Relaxed structures from a DFT study of CH3CH2O adsorbed on Ru(0001) precovered with 2.9 PF3 per nm²

They can include metastable forms and reference structures, such as a clean host or a free molecule. Learned potentials proposed many of the starting structures, and made any amorphous part.

A slab (C2F9H5OP3Ru64), relaxed in rev-vdW-DF2 with the first 32 atoms held:
84
Lattice="10.8425 0 0 -5.4212 9.3898 0 0 0 25" pbc="T T F"
Ru 0 1.565 6
Ru 2.711 1.565 6
Ru 5.421 1.565 6
Ru 8.132 1.565 6
Ru -1.355 3.912 6
Ru 1.355 3.912 6
Ru 4.066 3.912 6
Ru 6.777 3.912 6
Ru -2.711 6.26 6
Ru 0 6.26 6
Ru 2.711 6.26 6
Ru 5.421 6.26 6
Ru -4.066 8.607 6
Ru -1.355 8.607 6
Ru 1.355 8.607 6
Ru 4.066 8.607 6
Ru 1.355 0.783 8.138
Ru 4.066 0.783 8.138
Ru 6.777 0.783 8.138
Ru 9.487 0.783 8.138
Ru 0 3.13 8.138
Ru 2.711 3.13 8.138
Ru 5.421 3.13 8.138
Ru 8.132 3.13 8.138
Ru -1.355 5.477 8.138
Ru 1.355 5.477 8.138
Ru 4.066 5.477 8.138
Ru 6.777 5.477 8.138
Ru -2.711 7.825 8.138
Ru 0 7.825 8.138
Ru 2.711 7.825 8.138
Ru 5.421 7.825 8.138
Ru 5.428 6.256 10.246
Ru 0.006 1.57 10.261
Ru 2.722 1.552 10.264
Ru 5.429 1.558 10.253
Ru 8.138 1.552 10.263
Ru -1.341 3.911 10.268
Ru 1.351 3.909 10.267
Ru 4.073 3.913 10.277
Ru 6.777 3.914 10.278
Ru -2.696 6.246 10.269
Ru 2.709 6.242 10.266
Ru 0.009 6.251 10.271
Ru -4.065 8.609 10.287
Ru -1.355 8.607 10.258
Ru 1.364 8.61 10.258
Ru 4.078 8.61 10.283
Ru 1.344 0.769 12.329
Ru 4.073 0.779 12.32
Ru 6.777 0.779 12.323
Ru 9.508 0.768 12.329
Ru 0.003 3.129 12.331
Ru 5.427 3.075 12.319
Ru -1.345 5.466 12.326
Ru 1.35 5.468 12.325
Ru 4.079 5.505 12.348
Ru -2.689 7.84 12.318
Ru 2.698 7.837 12.312
Ru 5.42 7.83 12.349
Ru 2.712 3.121 12.432
Ru 8.136 3.118 12.437
Ru 6.771 5.502 12.351
Ru 0.001 7.823 12.445
O 5.393 6.308 13.843
P 8.222 2.994 14.631
P 2.737 3.132 14.63
P 0.029 7.801 14.641
C 5.321 6.428 15.294
F 7.644 1.726 15.393
F -1.226 3.046 15.389
F 4.127 3.118 15.407
F 2.096 4.339 15.44
F -0.671 6.615 15.436
F 1.408 7.759 15.428
H -4.445 8.303 15.393
F 2.052 1.965 15.457
F 7.494 4.086 15.528
H -3.415 6.842 15.545
H 4.335 6.868 15.518
F -0.623 8.987 15.471
H 5.36 5.405 15.695
C 6.454 7.284 15.807
H 6.395 7.353 16.904

A slab (C2F9H5OP3Ru64), relaxed in rev-vdW-DF2 with the first 32 atoms held:
84
Lattice="10.8425 0 0 -5.4212 9.3898 0 0 0 25" pbc="T T F"
Ru 0 1.565 6
Ru 2.711 1.565 6
Ru 5.421 1.565 6
Ru 8.132 1.565 6
Ru -1.355 3.912 6
Ru 1.355 3.912 6
Ru 4.066 3.912 6
Ru 6.777 3.912 6
Ru -2.711 6.26 6
Ru 0 6.26 6
Ru 2.711 6.26 6
Ru 5.421 6.26 6
Ru -4.066 8.607 6
Ru -1.355 8.607 6
Ru 1.355 8.607 6
Ru 4.066 8.607 6
Ru 1.355 0.783 8.138
Ru 4.066 0.783 8.138
Ru 6.777 0.783 8.138
Ru 9.487 0.783 8.138
Ru 0 3.13 8.138
Ru 2.711 3.13 8.138
Ru 5.421 3.13 8.138
Ru 8.132 3.13 8.138
Ru -1.355 5.477 8.138
Ru 1.355 5.477 8.138
Ru 4.066 5.477 8.138
Ru 6.777 5.477 8.138
Ru -2.711 7.825 8.138
Ru 0 7.825 8.138
Ru 2.711 7.825 8.138
Ru 5.421 7.825 8.138
Ru 0.023 1.569 10.25
Ru 5.429 6.257 10.245
Ru 1.374 8.611 10.249
Ru 5.425 1.547 10.266
Ru 2.72 1.552 10.271
Ru 8.131 1.563 10.264
Ru -1.347 3.897 10.279
Ru 1.351 3.912 10.271
Ru 4.073 3.916 10.268
Ru 6.788 3.911 10.288
Ru 2.71 6.244 10.275
Ru -2.696 6.252 10.273
Ru 0.012 6.253 10.265
Ru -4.069 8.612 10.286
Ru -1.35 8.604 10.258
Ru 4.077 8.601 10.277
Ru 1.367 0.759 12.329
Ru 4.067 0.77 12.321
Ru 6.767 0.802 12.324
Ru -0.001 3.148 12.331
Ru 5.442 3.076 12.316
Ru 8.128 3.15 12.325
Ru -1.352 5.447 12.325
Ru 1.36 5.47 12.322
Ru -2.688 7.846 12.317
Ru 2.697 7.817 12.315
Ru 5.44 7.803 12.343
Ru 9.489 0.794 12.445
Ru 2.712 3.119 12.437
Ru 4.082 5.498 12.351
Ru 6.792 5.472 12.36
Ru 0.014 7.823 12.448
O 5.45 6.241 13.839
P 9.359 1.012 14.626
P 2.75 3.056 14.631
P 0.081 7.754 14.641
F 7.945 1.109 15.346
C 5.497 6.231 15.296
F 2.136 1.823 15.419
F -0.826 2.257 15.361
F 4.143 3.08 15.404
H -3.192 6.317 15.45
F -0.601 6.551 15.424
F 1.476 7.689 15.402
H -3.998 7.92 15.421
F 2.053 4.196 15.488
F -0.552 8.921 15.508
H 5.436 5.176 15.602
H 4.596 6.761 15.639
F 4.546 9.29 15.585
C 6.768 6.883 15.784
H 6.771 6.906 16.885

A slab (C2F9H5OP3Ru64), relaxed in rev-vdW-DF2 with the first 32 atoms held:
84
Lattice="10.8425 0 0 -5.4212 9.3898 0 0 0 25" pbc="T T F"
Ru 0 1.565 6
Ru 2.711 1.565 6
Ru 5.421 1.565 6
Ru 8.132 1.565 6
Ru -1.355 3.912 6
Ru 1.355 3.912 6
Ru 4.066 3.912 6
Ru 6.777 3.912 6
Ru -2.711 6.26 6
Ru 0 6.26 6
Ru 2.711 6.26 6
Ru 5.421 6.26 6
Ru -4.066 8.607 6
Ru -1.355 8.607 6
Ru 1.355 8.607 6
Ru 4.066 8.607 6
Ru 1.355 0.783 8.138
Ru 4.066 0.783 8.138
Ru 6.777 0.783 8.138
Ru 9.487 0.783 8.138
Ru 0 3.13 8.138
Ru 2.711 3.13 8.138
Ru 5.421 3.13 8.138
Ru 8.132 3.13 8.138
Ru -1.355 5.477 8.138
Ru 1.355 5.477 8.138
Ru 4.066 5.477 8.138
Ru 6.777 5.477 8.138
Ru -2.711 7.825 8.138
Ru 0 7.825 8.138
Ru 2.711 7.825 8.138
Ru 5.421 7.825 8.138
Ru 5.428 6.256 10.246
Ru 0.007 1.571 10.261
Ru 2.722 1.553 10.264
Ru 5.429 1.558 10.253
Ru 8.138 1.552 10.263
Ru -1.341 3.911 10.268
Ru 1.351 3.91 10.267
Ru 4.073 3.914 10.277
Ru 6.777 3.914 10.278
Ru -2.696 6.246 10.269
Ru 2.709 6.242 10.267
Ru 0.009 6.251 10.271
Ru -4.065 8.61 10.287
Ru -1.355 8.607 10.258
Ru 1.364 8.61 10.259
Ru 4.078 8.61 10.283
Ru 1.344 0.769 12.329
Ru 4.073 0.78 12.32
Ru 6.777 0.779 12.323
Ru 9.508 0.768 12.329
Ru 0.004 3.13 12.331
Ru 5.427 3.076 12.319
Ru -1.344 5.466 12.326
Ru 1.35 5.469 12.325
Ru 4.079 5.506 12.349
Ru -2.689 7.841 12.318
Ru 2.698 7.838 12.312
Ru 5.42 7.831 12.348
Ru 2.712 3.121 12.433
Ru 8.136 3.118 12.437
Ru 6.771 5.502 12.35
Ru 0.001 7.824 12.445
O 5.396 6.311 13.843
P 8.223 2.998 14.631
P 2.739 3.135 14.63
P 0.032 7.806 14.641
C 5.334 6.437 15.294
F 7.617 1.747 15.397
F -1.223 3.019 15.387
F 4.13 3.135 15.406
F 2.088 4.336 15.44
F -0.663 6.62 15.439
F 1.412 7.77 15.427
H -4.445 8.32 15.378
F 2.066 1.963 15.459
F 7.523 4.11 15.527
H -3.403 6.867 15.526
H 4.347 6.872 15.524
F -0.623 8.992 15.469
H 5.383 5.417 15.7
C 6.466 7.303 15.794
H 6.415 7.375 16.892

A slab (C2F9H5OP3Ru64), relaxed in rev-vdW-DF2 with the first 32 atoms held:
84
Lattice="10.8425 0 0 -5.4212 9.3898 0 0 0 25" pbc="T T F"
Ru 0 1.565 6
Ru 2.711 1.565 6
Ru 5.421 1.565 6
Ru 8.132 1.565 6
Ru -1.355 3.912 6
Ru 1.355 3.912 6
Ru 4.066 3.912 6
Ru 6.777 3.912 6
Ru -2.711 6.26 6
Ru 0 6.26 6
Ru 2.711 6.26 6
Ru 5.421 6.26 6
Ru -4.066 8.607 6
Ru -1.355 8.607 6
Ru 1.355 8.607 6
Ru 4.066 8.607 6
Ru 1.355 0.783 8.138
Ru 4.066 0.783 8.138
Ru 6.777 0.783 8.138
Ru 9.487 0.783 8.138
Ru 0 3.13 8.138
Ru 2.711 3.13 8.138
Ru 5.421 3.13 8.138
Ru 8.132 3.13 8.138
Ru -1.355 5.477 8.138
Ru 1.355 5.477 8.138
Ru 4.066 5.477 8.138
Ru 6.777 5.477 8.138
Ru -2.711 7.825 8.138
Ru 0 7.825 8.138
Ru 2.711 7.825 8.138
Ru 5.421 7.825 8.138
Ru 5.406 1.572 10.245
Ru 4.065 8.607 10.234
Ru 0.004 1.571 10.283
Ru 2.721 1.557 10.261
Ru 8.149 1.567 10.277
Ru -1.349 3.905 10.271
Ru 1.346 3.918 10.257
Ru 4.077 3.906 10.261
Ru 6.788 3.902 10.27
Ru -2.713 6.26 10.253
Ru 0.011 6.259 10.272
Ru 2.704 6.253 10.282
Ru 5.433 6.259 10.284
Ru -4.059 8.597 10.283
Ru -1.341 8.604 10.271
Ru 1.36 8.593 10.276
Ru 1.384 0.789 12.314
Ru 4.048 0.752 12.324
Ru -0.016 3.12 12.328
Ru 8.137 3.136 12.329
Ru 5.43 3.16 12.321
Ru 4.074 5.449 12.313
Ru 1.361 5.494 12.331
Ru 6.761 5.468 12.324
Ru -2.716 7.842 12.322
Ru 0.007 7.824 12.331
Ru 5.426 7.821 12.336
Ru 6.744 0.809 12.427
Ru 9.501 0.779 12.36
Ru 2.702 3.13 12.448
Ru -1.366 5.486 12.446
Ru 2.712 7.807 12.365
O 4.12 8.513 13.835
P 6.647 1.046 14.61
P 2.569 3.114 14.639
P -1.439 5.584 14.642
F 5.737 2.156 15.29
C 4.314 8.282 15.266
H -4.461 8.919 15.281
F 7.964 1.4 15.429
F 1.177 3.384 15.361
F -2.499 6.524 15.368
H 4.538 7.209 15.379
F 2.924 1.802 15.459
F 3.422 4.129 15.509
F -1.74 4.282 15.493
F -0.176 6.071 15.465
F 0.764 9.227 15.531
H -0.224 0.83 15.637
H 3.357 8.499 15.759
C 5.431 9.155 15.786
H 5.566 8.979 16.864
